Simulation summary

[PBE0] orthorhombic ordered In0.25Al0.75Sb in Pmm2, orthorhombic, [100] axis strained uniaxially by +1.6%: theoretical band gap = 2.0 eV